Relaxed structures from a DFT study of Ga on Al's site at the Sb core of the 90° Shockley partial in AlSb (F-43m)

They can include metastable forms and reference structures, such as a clean host or a free molecule. Learned potentials proposed many of the starting structures, and made any amorphous part.

The defect in the dipole's cell (Al287GaSb288, charge -2), relaxed in r2SCAN:
576
Lattice="21.3824 -21.4636 0.0156 23.9224 21.4636 -0.0279 0 0 17.4789" pbc="T T T"
Sb 22.24 -18.339 0.018
Al 24.739 -17.435 0.021
Sb 17.063 -14.755 0.014
Sb 24.63 -14.757 0.016
Al 19.591 -13.856 0.018
Al 27.118 -13.816 0.01
Sb 11.958 -11.177 0.022
Sb 19.561 -11.173 0.016
Sb 27.087 -11.154 0.009
Al 22.09 -10.28 0.015
Sb 22.131 -7.6 0.018
Sb 29.616 -7.617 0.009
Al 32.128 -6.756 0.024
Al 9.371 -6.67 0.021
Al 17.096 -6.692 0.009
Al 24.657 -6.696 0.017
Sb 32.172 -4.091 0.011
Sb 9.277 -3.99 0.024
Sb 17.229 -4.015 0.006
Sb 24.794 -4.018 0.018
Al 4.172 -3.12 0.016
Al 19.799 -3.127 0.017
Al 27.329 -3.109 0.019
Sb 20.177 -0.466 0.017
Al 1.231 0.452 0.029
Al 22.713 0.453 0.021
Sb 23.03 3.122 0.013
Sb 38.571 3.069 0.005
Sb 15.633 3.263 0
Al 25.572 4.029 0.018
Al 33.305 3.956 0.046
Al 41.09 4.022 -0.006
Al 18.126 4.08 0.012
Sb 18.201 6.734 0.011
Sb 25.69 6.708 0.01
Sb 33.323 6.661 0.011
Al 20.701 7.618 0.006
Al 28.23 7.592 0.016
Al 35.872 7.572 0
Sb 13.207 10.261 -0.004
Sb 20.724 10.285 0.005
Sb 28.266 10.277 0.005
Al 15.725 11.094 0.007
Al 23.228 11.189 -0.001
Al 30.799 11.173 0.013
Sb 15.707 13.74 0.023
Sb 23.186 13.864 -0.008
Sb 30.771 13.861 -0.002
Al 18.178 14.69 -0.018
Al 25.696 14.761 -0.008
Sb 25.581 17.437 -0.018
Al 20.539 18.32 -0.022
Al 34.693 -3.29 0.132
Sb 3.784 -0.453 0.098
Al 8.662 0.433 0.069
Al 15.091 0.675 0.329
Sb 35.176 -0.678 0.493
Al 12.728 0.665 1.412
Sb 13.322 -3.893 2.025
Sb 37.809 -0.647 2.024
Al 13.261 -6.599 2.122
Sb 11.936 3.174 2.065
Al 7.063 4.081 2.147
Al 9.471 7.641 2.128
Sb 18.475 -18.328 2.199
Al 20.986 -17.424 2.204
Sb 20.868 -14.749 2.2
Sb 28.363 -14.72 2.177
Al 15.747 -13.896 2.2
Al 23.382 -13.853 2.199
Sb 15.749 -11.189 2.193
Sb 23.346 -11.177 2.197
Sb 30.822 -11.172 2.176
Al 18.289 -10.281 2.203
Al 25.856 -10.267 2.199
Al 33.336 -10.336 2.193
Al 10.694 -10.239 2.212
Sb 33.322 -7.691 2.206
Sb 18.336 -7.59 2.21
Sb 25.892 -7.595 2.199
Sb 10.708 -7.522 2.202
Al 35.842 -6.912 2.237
Al 20.883 -6.701 2.205
Al 28.406 -6.699 2.196
Sb 5.492 -3.995 2.209
Sb 21.025 -4.02 2.213
Sb 28.518 -4.027 2.204
Al 38.231 -3.282 2.177
Al 31.042 -3.152 2.216
Al 15.968 -3.069 2.168
Al 23.577 -3.11 2.206
Al 8.018 -3.04 2.247
Sb 31.338 -0.482 2.218
Sb 23.953 -0.446 2.202
Al 19.04 0.441 2.228
Al 26.541 0.45 2.181
Al 42.793 0.466 2.164
Sb 4.604 3.118 2.188
Sb 19.296 3.115 2.196
Sb 26.847 3.123 2.189
Al 37.167 3.874 2.186
Al 21.806 4.026 2.199
Al 29.432 3.976 2.204
Al 14.382 4.153 2.157
Sb 37.132 6.604 2.178
Sb 21.926 6.702 2.191
Sb 29.51 6.674 2.191
Sb 14.449 6.794 2.19
Al 16.964 7.608 2.196
Al 24.442 7.612 2.193
Al 32.065 7.555 2.22
Sb 16.973 10.261 2.204
Sb 24.482 10.292 2.186
Sb 32.091 10.267 2.195
Al 19.466 11.167 2.188
Al 27.004 11.192 2.187
Sb 19.423 13.834 2.183
Sb 26.978 13.875 2.18
Al 21.915 14.745 2.177
Al 29.503 14.785 2.185
Sb 21.796 17.416 2.166
Al 24.283 18.329 2.165
Sb 23.935 21.002 2.173
Sb 35.809 -4.295 2.298
Sb 16.545 -0.449 2.262
Al 5.104 0.461 2.258
Sb 34.521 3.049 2.258
Sb 7.707 -0.366 2.418
Al 33.822 0.444 2.436
Sb 12.77 -0.405 3.942
Sb 14.505 -7.524 4.343
Al 12.163 -3.003 4.269
Sb 41.544 -0.454 4.315
Al 38.941 0.402 4.262
Sb 15.55 3.112 4.32
Al 41.075 4.009 4.348
Al 10.735 4.124 4.274
Sb 10.72 6.78 4.299
Al 20.54 18.342 4.345
Sb 22.252 -18.332 4.387
Al 24.751 -17.427 4.389
Sb 17.06 -14.769 4.379
Sb 24.633 -14.753 4.383
Al 19.588 -13.865 4.383
Al 27.132 -13.847 4.377
Sb 11.959 -11.194 4.389
Sb 19.565 -11.183 4.381
Sb 27.091 -11.177 4.379
Al 22.092 -10.285 4.381
Al 29.594 -10.283 4.366
Al 14.483 -10.237 4.367
Sb 22.14 -7.607 4.382
Sb 29.608 -7.624 4.38
Al 32.116 -6.765 4.389
Al 17.069 -6.661 4.39
Al 24.662 -6.692 4.384
Al 9.451 -6.546 4.391
Sb 32.146 -4.116 4.417
Sb 39.469 -4.086 4.391
Sb 17.169 -3.972 4.401
Sb 24.805 -4.019 4.385
Sb 9.482 -3.812 4.397
Al 4.143 -3.131 4.382
Al 19.761 -3.11 4.389
Al 27.336 -3.106 4.4
Sb 35.122 -0.683 4.388
Sb 3.779 -0.459 4.38
Sb 27.709 -0.448 4.399
Al 15.27 0.425 4.419
Al 1.251 0.461 4.362
Al 22.706 0.452 4.399
Sb 23.044 3.122 4.377
Sb 30.671 3.073 4.414
Sb 38.544 3.075 4.357
Sb 8.241 3.26 4.364
Al 18.054 4.005 4.372
Al 25.587 4.027 4.374
Sb 33.323 6.624 4.425
Sb 18.169 6.679 4.378
Sb 25.705 6.712 4.369
Al 20.675 7.584 4.374
Al 28.245 7.608 4.368
Al 35.868 7.55 4.372
Al 13.214 7.652 4.37
Sb 13.207 10.298 4.374
Sb 20.709 10.257 4.368
Sb 28.291 10.302 4.365
Al 15.728 11.118 4.396
Al 23.213 11.171 4.37
Al 30.829 11.218 4.372
Sb 15.707 13.762 4.421
Sb 23.174 13.847 4.362
Sb 30.838 13.927 4.362
Al 18.176 14.712 4.375
Al 25.682 14.748 4.361
Sb 25.561 17.422 4.352
Al 34.635 -3.257 4.452
Sb 20.147 -0.449 4.461
Al 30.291 0.39 4.525
Al 33.284 3.907 4.476
Al 8.825 0.669 4.702
Al 11.184 0.657 5.788
Sb 11.911 3.171 6.44
Sb 15.761 -11.169 6.547
Sb 30.834 -11.169 6.546
Al 13.255 -6.602 6.549
Sb 13.311 -3.893 6.543
Sb 37.933 -0.484 6.532
Al 42.805 0.459 6.496
Al 14.404 4.042 6.517
Sb 14.435 6.71 6.535
Al 9.482 7.635 6.499
Al 27.001 11.173 6.55
Sb 19.434 13.806 6.545
Sb 26.967 13.854 6.543
Al 21.917 14.747 6.546
Al 29.49 14.757 6.541
Sb 21.802 17.423 6.531
Al 24.292 18.337 6.538
Sb 23.98 21.016 6.532
Sb 18.457 -18.336 6.565
Al 20.975 -17.434 6.57
Sb 20.862 -14.755 6.57
Sb 28.364 -14.711 6.577
Al 15.775 -13.865 6.561
Al 23.378 -13.858 6.569
Sb 23.342 -11.18 6.568
Al 18.3 -10.279 6.562
Al 25.852 -10.267 6.56
Al 33.34 -10.303 6.571
Al 10.693 -10.244 6.571
Sb 33.334 -7.655 6.579
Sb 18.345 -7.596 6.558
Sb 25.89 -7.596 6.568
Sb 10.706 -7.529 6.572
Al 35.84 -6.815 6.615
Al 20.887 -6.708 6.563
Al 28.406 -6.695 6.566
Sb 5.467 -4.03 6.557
Sb 21.022 -4.033 6.559
Sb 28.529 -4.03 6.581
Al 38.225 -3.155 6.563
Al 7.98 -3.065 6.561
Al 23.568 -3.121 6.562
Al 15.925 -3.038 6.608
Al 31.023 -3.048 6.585
Sb 23.923 -0.457 6.569
Sb 31.71 -0.489 6.599
Al 18.828 0.447 6.63
Al 4.894 0.452 6.607
Al 26.451 0.465 6.552
Sb 34.695 3.002 6.647
Sb 4.6 3.129 6.563
Sb 19.27 3.105 6.56
Sb 26.821 3.134 6.565
Al 21.795 4.009 6.556
Al 29.392 4.023 6.569
Al 37.234 3.955 6.567
Al 7.068 4.092 6.575
Sb 21.92 6.69 6.556
Sb 29.491 6.709 6.563
Sb 37.173 6.659 6.554
Al 16.942 7.579 6.562
Al 24.44 7.596 6.553
Al 32.045 7.58 6.583
Sb 16.966 10.239 6.576
Sb 24.478 10.276 6.551
Sb 32.084 10.284 6.562
Al 19.465 11.142 6.553
Sb 35.807 -4.172 6.651
Sb 7.381 -0.444 6.658
Sb 16.216 -0.367 6.777
Al 35.3 0.35 6.793
Sb 11.151 -0.43 8.301
Al 11.794 -3.03 8.629
Al 30.208 0.398 8.576
Al 39.175 0.443 8.646
Al 10.748 4.108 8.637
Al 27.12 -13.813 8.748
Sb 27.09 -11.151 8.747
Al 14.489 -10.273 8.736
Al 29.601 -10.275 8.731
Sb 14.535 -7.576 8.711
Sb 29.62 -7.612 8.747
Al 17.09 -6.696 8.746
Sb 39.477 -4.126 8.714
Sb 17.223 -4.019 8.742
Al 19.791 -3.132 8.748
Al 27.296 -3.109 8.738
Sb 20.161 -0.47 8.745
Sb 41.679 -0.471 8.715
Sb 27.639 -0.448 8.736
Al 22.689 0.454 8.735
Sb 8.305 3.123 8.728
Sb 23.027 3.121 8.747
Sb 30.647 3.073 8.739
Sb 38.58 3.082 8.749
Sb 15.634 3.261 8.737
Al 25.568 4.029 8.746
Al 41.097 4.035 8.732
Al 18.128 4.077 8.747
Sb 18.203 6.732 8.747
Sb 25.688 6.709 8.746
Sb 10.713 6.762 8.681
Al 13.219 7.612 8.717
Al 20.704 7.615 8.742
Al 35.855 7.555 8.732
Sb 13.211 10.263 8.723
Sb 20.726 10.282 8.742
Sb 28.264 10.28 8.743
Al 23.23 11.185 8.736
Al 30.799 11.172 8.749
Sb 23.189 13.86 8.73
Sb 30.77 13.86 8.735
Al 18.182 14.681 8.726
Al 25.698 14.758 8.73
Sb 25.585 17.434 8.722
Al 20.546 18.312 8.724
Sb 22.245 -18.337 8.757
Al 24.742 -17.433 8.76
Sb 24.633 -14.755 8.754
Sb 17.065 -14.748 8.752
Al 19.593 -13.853 8.756
Sb 11.951 -11.19 8.759
Sb 19.56 -11.172 8.753
Al 22.088 -10.28 8.752
Sb 22.124 -7.603 8.755
Al 9.37 -6.67 8.758
Al 24.649 -6.699 8.75
Al 32.13 -6.744 8.763
Sb 32.171 -4.083 8.765
Sb 9.277 -3.99 8.762
Sb 24.772 -4.025 8.755
Al 4.175 -3.12 8.756
Sb 3.798 -0.452 8.843
Al 8.661 0.433 8.807
Al 1.251 0.456 8.779
Al 33.265 3.889 8.779
Sb 33.315 6.613 8.756
Al 28.226 7.596 8.75
Al 15.718 11.127 8.757
Sb 15.692 13.782 8.786
Al 34.69 -3.299 8.897
Al 15.094 0.673 9.065
Sb 35.163 -0.682 9.349
Al 12.731 0.664 10.149
Sb 37.814 -0.654 10.653
Sb 13.321 -3.894 10.764
Sb 11.938 3.173 10.803
Sb 18.484 -18.324 10.934
Al 20.995 -17.422 10.943
Sb 20.869 -14.748 10.937
Sb 28.364 -14.722 10.915
Al 15.742 -13.898 10.936
Al 23.382 -13.855 10.937
Sb 15.744 -11.192 10.931
Sb 23.342 -11.18 10.934
Sb 30.827 -11.175 10.911
Al 33.347 -10.352 10.925
Al 18.285 -10.285 10.94
Al 25.851 -10.273 10.936
Al 10.692 -10.24 10.947
Sb 33.334 -7.708 10.929
Sb 18.328 -7.595 10.948
Sb 25.88 -7.602 10.934
Sb 10.706 -7.523 10.94
Al 20.873 -6.706 10.941
Al 28.393 -6.712 10.927
Al 13.26 -6.6 10.86
Sb 5.495 -3.995 10.949
Sb 28.485 -4.039 10.926
Al 38.246 -3.284 10.908
Al 30.999 -3.161 10.945
Al 15.968 -3.07 10.907
Al 23.549 -3.116 10.938
Sb 31.243 -0.483 10.86
Sb 23.861 -0.447 10.946
Al 26.408 0.471 10.906
Al 42.818 0.474 10.908
Sb 4.606 3.117 10.928
Sb 19.296 3.111 10.933
Sb 26.82 3.132 10.934
Al 37.162 3.878 10.92
Al 21.806 4.023 10.937
Al 29.406 3.995 10.931
Al 7.065 4.08 10.886
Al 14.384 4.151 10.894
Sb 37.122 6.604 10.914
Sb 21.926 6.699 10.93
Sb 29.497 6.688 10.934
Sb 14.45 6.793 10.926
Al 32.058 7.549 10.949
Al 9.474 7.638 10.865
Al 16.965 7.604 10.931
Al 24.441 7.61 10.93
Sb 16.975 10.259 10.936
Sb 24.482 10.29 10.925
Sb 32.089 10.263 10.931
Al 19.471 11.159 10.928
Al 27.004 11.192 10.926
Sb 19.431 13.825 10.922
Sb 26.979 13.875 10.92
Al 21.922 14.738 10.917
Al 29.504 14.785 10.923
Sb 21.806 17.41 10.906
Al 24.292 18.326 10.907
Sb 23.952 21 10.922
Al 35.833 -6.861 11.015
Sb 21.004 -4.026 10.951
Al 8.021 -3.04 10.987
Sb 16.545 -0.45 11.002
Al 19.041 0.437 10.967
Al 5.11 0.462 11.003
Sb 34.512 3.012 11.02
Sb 35.791 -4.217 11.109
Sb 7.711 -0.366 11.159
Al 33.723 0.425 11.291
Sb 12.772 -0.405 12.682
Al 38.904 0.439 12.94
Al 12.165 -3.002 13.009
Sb 41.499 -0.462 13.014
Al 30.093 0.437 13.044
Al 10.736 4.121 13.012
Sb 10.719 6.777 13.038
Sb 22.252 -18.335 13.128
Al 24.751 -17.432 13.13
Sb 17.061 -14.762 13.116
Sb 24.627 -14.761 13.122
Al 19.59 -13.864 13.12
Al 27.125 -13.863 13.116
Sb 11.956 -11.19 13.126
Sb 19.562 -11.183 13.119
Sb 27.075 -11.197 13.116
Al 22.088 -10.289 13.119
Al 29.579 -10.323 13.102
Al 14.483 -10.235 13.107
Sb 29.57 -7.672 13.111
Sb 22.128 -7.611 13.12
Sb 14.504 -7.523 13.083
Al 32.09 -6.887 13.116
Al 17.068 -6.661 13.131
Al 24.649 -6.702 13.118
Al 9.453 -6.545 13.13
Sb 32.076 -4.255 13.109
Sb 39.475 -4.096 13.121
Sb 17.165 -3.972 13.143
Sb 24.774 -4.029 13.119
Sb 9.483 -3.812 13.137
Al 4.147 -3.132 13.124
Al 19.757 -3.112 13.135
Al 27.298 -3.123 13.11
Sb 3.782 -0.46 13.125
Sb 27.573 -0.452 13.106
Al 1.254 0.46 13.112
Sb 15.55 3.112 13.06
Sb 23.034 3.124 13.124
Sb 30.655 3.083 13.142
Sb 38.555 3.102 13.084
Sb 8.241 3.258 13.103
Al 18.056 3.999 13.11
Al 25.573 4.037 13.117
Al 41.094 4.02 13.081
Sb 18.172 6.671 13.112
Sb 25.699 6.719 13.114
Al 13.215 7.644 13.108
Al 20.676 7.58 13.114
Al 28.238 7.616 13.112
Al 35.865 7.557 13.107
Sb 13.207 10.289 13.113
Sb 20.712 10.253 13.109
Sb 28.29 10.308 13.108
Al 15.73 11.102 13.13
Al 23.216 11.168 13.111
Al 30.828 11.222 13.107
Sb 23.179 13.844 13.103
Sb 30.838 13.929 13.1
Al 18.182 14.7 13.112
Al 25.686 14.746 13.102
Sb 25.565 17.421 13.094
Al 20.542 18.333 13.078
Sb 20.13 -0.449 13.214
Al 15.273 0.424 13.161
Al 22.68 0.456 13.163
Al 33.283 3.922 13.211
Sb 33.315 6.634 13.162
Sb 15.715 13.746 13.157
Al 34.508 -3.318 13.284
Al 8.828 0.668 13.443
Sb 33.984 -0.696 13.765
Al 11.186 0.656 14.528
Sb 31.376 -0.686 15.088
Sb 37.92 -0.505 15.182
Al 42.751 0.452 15.225
Sb 11.911 3.17 15.18
Al 9.48 7.626 15.24
Sb 18.453 -18.338 15.301
Al 20.973 -17.438 15.309
Sb 20.856 -14.76 15.31
Sb 28.361 -14.716 15.317
Al 23.372 -13.867 15.309
Al 15.791 -13.848 15.303
Sb 15.767 -11.157 15.288
Sb 23.331 -11.19 15.308
Sb 30.829 -11.181 15.287
Al 18.306 -10.272 15.303
Al 25.841 -10.287 15.299
Al 33.34 -10.328 15.315
Al 10.695 -10.24 15.311
Sb 33.33 -7.683 15.323
Sb 18.348 -7.591 15.299
Sb 25.865 -7.617 15.305
Sb 10.707 -7.526 15.312
Al 35.841 -6.859 15.346
Al 20.89 -6.705 15.306
Al 28.381 -6.749 15.301
Al 13.257 -6.6 15.29
Sb 28.449 -4.083 15.303
Sb 5.468 -4.03 15.298
Sb 21.025 -4.03 15.304
Sb 13.312 -3.891 15.284
Ga 30.955 -3.302 15.279
Al 38.212 -3.185 15.285
Al 7.981 -3.065 15.302
Al 23.571 -3.119 15.31
Sb 23.926 -0.455 15.325
Al 4.896 0.451 15.35
Al 26.452 0.477 15.315
Sb 4.599 3.127 15.304
Sb 19.267 3.106 15.305
Sb 26.815 3.142 15.307
Al 14.404 4.041 15.258
Al 21.792 4.011 15.304
Al 29.383 4.024 15.303
Al 37.271 4.002 15.308
Al 7.068 4.087 15.316
Sb 14.433 6.709 15.278
Sb 21.919 6.691 15.301
Sb 29.491 6.71 15.303
Sb 37.188 6.694 15.29
Al 16.945 7.565 15.296
Al 24.438 7.598 15.3
Al 32.041 7.597 15.318
Sb 16.972 10.221 15.305
Sb 24.478 10.278 15.295
Sb 32.082 10.296 15.299
Al 19.466 11.141 15.293
Al 27.001 11.175 15.294
Sb 19.436 13.807 15.286
Sb 26.967 13.855 15.286
Al 21.919 14.749 15.283
Al 29.491 14.757 15.282
Sb 21.801 17.426 15.27
Al 24.29 18.339 15.276
Sb 23.943 21.015 15.261
Sb 35.804 -4.214 15.393
Al 15.926 -3.037 15.352
Sb 7.383 -0.444 15.399
Al 18.827 0.448 15.386
Sb 34.731 3.082 15.387
Sb 16.215 -0.365 15.524
Al 35.459 0.48 15.609
Sb 11.152 -0.431 17.041
Al 11.794 -3.03 17.37
Sb 41.62 -0.468 17.447
Sb 27.769 -0.449 17.429
Al 30.372 0.438 17.42
Al 39.078 0.401 17.399
Al 10.747 4.107 17.378
Sb 10.71 6.76 17.424
Al 14.497 -10.264 17.479
Al 29.599 -10.28 17.472
Sb 14.54 -7.569 17.452
Sb 39.467 -4.111 17.453
Sb 8.304 3.122 17.469
Sb 30.7 3.106 17.455
Al 13.216 7.61 17.462
